Calculated properties

We ran DFT-PBEsol on a neutral vacant Co site (Va_Co) (next to 8 Si) in trigonal Co3V2Si4 (P-3m1, #164) (supercell size: 36 atoms, reference: pure elements) and found that its E_f is 2.76 eV. When orthorhombic ordered In0.8Ga0.2Sb (Imm2, #44) is calculated with DFT-r2SCAN, the crystallographic density D_x is 5.573 g/cm³, the average nearest-neighbor distance is 2.768 Å, the a-axis lattice constant is 4.578 Å, the unit-cell parameter b is 22.89 Å, the cell parameter along the c axis is 6.469 Å and the mean interatomic distance between antimony and its 4 nearest neighbouring atoms is 2.804 Å. When beta-Sn3N4 (P63/m) is calculated with PBE+D3, the calculated electronic gap between occupied and empty levels is 0.028 eV. When a sheet of InGaSeTe (Cm) (1 layer) is calculated with rev-vdW-DF2 (remark: doubtful), the electron affinity is 4.32 eV. When an As substitutional on Sb (AsSb) in cubic ordered Al0.75In0.25Sb (P-43m, #215) (sublattice concentration 1/16) is calculated with DFT-PBEsol, the a-axis lattice constant is 6.222 Å, the mean dopant-site bond length (CN = 4) is 2.546 Å and the ΔV/V (per-atom volumes) is -1.441 %. When monoclinic ordered Hf0.25Zr0.25Ti0.5Se2 (P2/m, #10) is calculated with SevenNet-l3i5 (machine-learned potential) (remark: doubtful: it includes the strain energy of another functional's geometry), the enthalpy of formation is -1.19 eV atom⁻¹. When a neutral vacant Ba site (VBa) in rock-salt BaS (Fm-3m, #225) (supercell of 32 atoms) is calculated with DFT-PBEsol (remark: doubtful: the moment doesn't fit the electron count, so bands are partly filled on this k-mesh), the calculated widest gap in the density of states around E_F is 2.391 eV and the calculated electronic gap between occupied and empty levels is 0.000 eV. In the lab, undoped BaS (NaCl structure, Fm-3m) shows a band gap of 3.81 eV (2 K, indirect, X-Gamma). When orthorhombic ordered Hg0.6Zn0.4Te (Imm2, #44) is calculated with DFT-r2SCAN (remark: doubtful: the gap is so narrow that the bands may be inverted), the harmonic mean of the directional hole effective masses is 0.062 m_e. We ran DFT-PBEsol on the MoPt2-type VPt2 (0 0 1) surface (8.4 Å thin film) and found that its work function is 5.30 eV. When Pd2Sb2TeSe (P21) is calculated with DFT-r2SCAN, the mean interatomic distance between selenium and its 4 nearest neighbouring atoms is 2.702 Å and the mean interatomic distance between tellurium and its 4 nearest neighbouring atoms is 2.754 Å. We ran DFT-PBEsol on orthorhombic TiGeSi (F222, #22) and found that its average DOS within approximately ±0.2 eV of the Fermi level is 0.361 states/eV per atom. We ran DFT (LDA) on a 2D slab of alpha-GeSe (Pnma, #62) (layer number N = 1) (remark: doubtful) and found that its cleavage energy is 0.41 J/m². When a neutral vacant O site (VO) (next to 1 Ta) in orthorhombic Ba2ScTaO6 (Amm2, #38) (supercell size: 30 atoms, reference: pure elements) is calculated with MACE-MPA-0 (machine-learned potential), the E_f is 6.10 eV. We ran DFT-PBEsol on a Sb substitutional on Ge (SbGe) (site 5 of 5) in rhombohedral Ge5Si7 (R3, #146) (sublattice concentration 1/10) and found that its substitution energy is 0.89 eV. We ran DFT-PBE on orthorhombic ordered Hf0.5Zr0.25Ti0.25O2 (Pmm2, #25) and found that its a-axis lattice constant is 3.971 Å, its unit-cell parameter b is 6.369 Å and its cell parameter along the c axis is 9.516 Å. We ran PBE+D2 on the FeB-type TiSi (1 0 0) surface (Pnma, #62) (6.5 Å thin film) and found that its work function is 2.96 eV.